Calculations on monoclinic Br1 Cl5 I1 in C2 with r2SCAN+rVV10 yield an atomic volume of 32.0 Å3/atom.

With r2SCAN+rVV10, we obtain for orthorhombic Bi1 Cl2 F6 Pa1 in Pmmn a number of electrons in occupied 6s states per Bi atom of 1.9, an occupied Bi 6s band center relative to the valence band maximum of -8.29 eV, a number of electrons in occupied 6p states per Bi atom of 1.3, an occupied Bi 6p band center relative to the valence band maximum of -2.96 eV, a number of electrons in occupied 6d states per Pa atom of 1.3 and an occupied Pa 6d band center relative to the valence band maximum of -4.53 eV.

Calculations on rhombohedral Ta1 V8 Zr3 in R3m with r2SCAN yield a ρλ product along the least favorable axis of 18.7 ×10⁻¹⁶ Ω m² and a spin polarization of the current of 38 %.

Calculations on trigonal Ca2 F9 K3 V1 in P-3m1 with r2SCAN+U yield an average QTAIM charge of K of 0.91 e, an average QTAIM charge of Ca of 1.65 e, an average QTAIM charge of V of 1.61 e and an average QTAIM charge of F of -0.85 e.

Calculations on orthorhombic F1 O7 W3 in Cmmm with r2SCAN+U yield a single-crystal elastic constant C11 of 474 GPa, a single-crystal elastic constant C12 of 207 GPa, a single-crystal elastic constant C13 of 49.4 GPa, a single-crystal elastic constant C22 of 469 GPa, a single-crystal elastic constant C23 of 43.2 GPa and a single-crystal elastic constant C33 of 868 GPa.

Calculations on Zr2CrPt in P4/mmm with r2SCAN yield an average QTAIM charge of Zr of 1.29 e, an average QTAIM charge of Cr of -0.78 e and an average QTAIM charge of Pt of -1.79 e.

With r2SCAN, we obtain for hexagonal Ir1 Ta1 Zn1 in P-62m a density of states at the Fermi level of 0.72 per eV per atom.

With r2SCAN, we obtain for tetragonal La2 Mg1 Rh4 Sb3 in P-4m2 a number of electrons in occupied 5s states per Sb atom of 1.5, a band center ε_5s − EF of occupied Sb states of -10.32 eV, a number of electrons in occupied 5p states per Sb atom of 3.4 and a band center ε_5p − EF of occupied Sb states of -3.85 eV.